DFT results

crystal; symmetry; method; remark; result
weberite-type Gd3NbO7; C2221; DFT (r2SCAN); -; electron effective mass 1.50 m_e
MnHP2O7 (manganese(III) hydrogen pyrophosphate); P21/c; r2SCAN+U; -; electron mass (along c) 25 m_e
Rb2Se2O7; C2/c; DFT (r2SCAN); -; bulk modulus 22 GPa
yttrium aluminum sulfide (Y4Al2S); C2/m; DFT (r2SCAN); -; "nearest neighbours (Al–Al) 2.68 Å; nearest neighbours (Y–S) 2.70 Å"
barium gadolinium oxide (Ba3Gd4O9); R3; DFT (r2SCAN); -; magnetic moment 0.0 μB/atom
strontium arsenide (SrAs2); P21/m; r2SCAN+rVV10; metallic, and in good metals electrons carry most of the heat; "bulk over shear modulus 1.86; longitudinal sound speed 4.02 km/s; transverse sound speed 2.25 km/s; mean sound speed 2.50 km/s; Debye temperature 253 K; minimum lattice thermal conductivity 0.55 W/(m K)"
La-Ni-Cu compound La8NiCu2; C2/m; DFT (r2SCAN); -; "interband ε2 (3 eV) 10; interband ε2 (5 eV) 4.9"
BaSb(PO4)2; P-3; r2SCAN shifted to the HSE06 gap; -; "refractive index at 589 nm (across c) 1.83; refractive index at 589 nm (along c) 1.89"
lanthanum tin germanide (LaSn2Ge); P4/mmm; DFT (r2SCAN); -; states at Fermi level with spin-orbit coupling 0.59 per eV per atom
Rh-Ir-Pt compound Rh3Ir2Pt3; Immm; DFT (r2SCAN); -; "nearest neighbours (Rh–Ir) 2.69 Å; nearest neighbours (Ir–Pt) 2.71 Å; nearest neighbours (Rh–Pt) 2.73 Å"
SrCaMnTiO6; Pma2; r2SCAN+U; -; "nearest neighbours (Mn–O) 1.87 Å; nearest neighbours (Ti–O) 1.92 Å; nearest neighbours (Ca–O) 2.39 Å; nearest neighbours (Sr–O) 2.48 Å"
chromium zirconium oxide (CrZrO4); P2/c; hybrid DFT (HSE06); -; sizes of the largest moments within atomic spheres (Cr) 1.66 μB
magnesium gallium silicide (Mg14GaSi); P-6m2; DFT (r2SCAN); -; "mean Bader charge (Ga) -2.62 e; mean Bader charge (Si) -3.20 e"
MgZrO3; R-3; r2SCAN shifted to the HSE06 gap; -; "refractive index at long wavelengths 1.93; electronic permittivity 3.71; refractive index at 589 nm 1.96; birefringence at long wavelengths 0.100; birefringence at 589 nm 0.107; Abbe number 44"
barium nickel antimonide (BaNi4Sb2); R-3m; DFT (r2SCAN); -; "electrons per atom (filled shells, Ba 5p) 6.0; band centre from the Fermi level (filled shells, Ba 5p) -14.18 eV; electrons per atom (filled shells, Ni 3d) 9.0; band centre from the Fermi level (filled shells, Ni 3d) -1.76 eV; electrons per atom (filled shells, Sb 5s) 1.7; band centre from the Fermi level (filled shells, Sb 5s) -10.15 eV"
V2Mo; C2/m; DFT (r2SCAN); -; "reflectance (450 nm) 55 %; reflectance (550 nm) 60 %; reflectance (633 nm) 60 %; reflectance (650 nm) 60 %"